First-principles data

Q: What does rMS-RPBEl give for Fe2Ru9Au (No. 123) (remark: doubtful: it includes the strain energy of another functional's geometry)?
A: The formation energy is 0.22 eV per atom.

Task: estimate the r²SCAN result for KRhAu3C6N6 (P312).
Answer: ρ_calc 4.792 g/cc, average nearest-neighbour interatomic distance 1.466 angstrom, cell parameter a 6.751 angstrom, c 7.806 angstrom and mean distance between the rhodium site and the 6 closest atoms 2.088 angstrom

Q: What does rev-vdW-DF2 give for ordered GaTe0.25Se0.75 (No. 8)?
A: The volume is 26.6 Å^3/atom.

Task: estimate the HISS result for FeMoCo16 (No. 12).
Answer: calculated band-gap energy 0.00 eV